Q: What does PBEsol on r2SCAN geometries give for Ta on Pd's site in amorphous Pd80Si20 (mean over sites) (remark: not checked against measurements; a learned potential made the glass; sites were chosen for an easy hop of the host's atom)?
A: The jump barrier into an adjacent palladium vacancy is 0.51 eV.